Calculated properties

When Ag substituting for Ti in tetragonal SrTiO3 [I4/mcm] (1 in 8) is calculated with PET-OMat-S (machine-learned potential), the energy of substitution is 10.95 eV. We ran DFT-PBEsol on Cl incorporated on the N sublattice (site 2 of 2) in Al$_{8}$C$_{3}$N$_{4}$ [R-3m] (1 out of 12) and found that its energy of substitution is 4.81 eV. We ran DFT-r2SCAN on Nb substituting for Mo in Mo2RhCo [P4/mmm] (1 in 16) and found that its energy of substitution is -0.45 eV. We ran DFT-PBEsol on Lu incorporated on the In sublattice in hexagonal InGaO$_{3}$ [P6$_{3}$/mmc] (1 out of 6) and found that its energy of substitution is -4.63 eV. When Cl incorporated on the Te sublattice in cinnabar-type CdTe (1 out of 12) is calculated with DFT-r2SCAN (remark: doubtful), the energy of substitution is 0.11 eV. When Ge incorporated on the Te sublattice (3-fold site) in SnSb$_{2}$Te$_{4}$ [R-3m] (1 out of 16) is calculated with PET-OMat-S (machine-learned potential) (remark: doubtful: it includes the strain energy of another functional's geometry), the energy of substitution is 1.04 eV. We ran DFT-r2SCAN on Rh substituting for Ni in NiO [R-3m] (1 in 14) (remark: doubtful: it includes the strain energy of another functional's geometry) and found that its energy of substitution is 2.88 eV. We ran DFT (LDA) on Pd incorporated on the Au sublattice in Au$_{2}$Zn$_{3}$ [P-3m1] (1 out of 18) (remark: doubtful: it includes the strain energy of another functional's geometry) and found that its energy of substitution is -0.72 eV. When La incorporated on the Y sublattice in tetragonal YSi$_{2}$ (1 out of 10) is calculated with PET-OMAD-S (machine-learned potential), the energy of substitution is 0.07 eV. We ran MS0 on Na substituting for Hf in Hf2Ge [I4/mcm] (1 in 16) (remark: doubtful: it includes the strain energy of another functional's geometry) and found that its energy of substitution is 3.32 eV. We ran SevenNet-l3i5 (machine-learned potential) on S incorporated on the O sublattice (next to 1 Hf and 1 Zr) in Ba$_{3}$Hf$_{2}$ZrO$_{9}$ [P-3m1] (1 out of 18) and found that its energy of substitution is 3.52 eV. We ran DFT-PBEsol on Br incorporated on the Te sublattice in Cu$_{2}$CdGeSe$_{2}$Te$_{2}$ [Fmm2] (1 out of 8) and found that its energy of substitution is -0.14 eV. We ran PBEsol+D3 on Sn incorporated on the Ge sublattice in InGeO$_{3}$ [P-31m] (1 out of 6) (remark: doubtful: it includes the strain energy of another functional's geometry) and found that its energy of substitution is 0.56 eV. We ran DFT (LDA) on Te substituting for Bi (site 1 of 2) in SiBi4Se7 [P-3m1] (1 in 12) (remark: doubtful: it includes the strain energy of another functional's geometry) and found that its energy of substitution is 1.66 eV. We ran MACE-MPA-0 (machine-learned potential) on Sr incorporated on the Ti sublattice in AlB2-type TiB$_{2}$ [P6/mmm] (1 out of 8) and found that its energy of substitution is 6.95 eV. When Cd substituting for Ti in Ti2WMoSe8 [Imm2] (1 in 4) is calculated with MACE-MPA-0 (machine-learned potential) (remark: doubtful: it includes the strain energy of another functional's geometry), the energy of substitution is 3.56 eV.